First-principles data

Within r²SCAN, SrCa5 in C2/m is found to have a density of states within about 0.4 eV of the Fermi level of 1.100 states/eV per atom.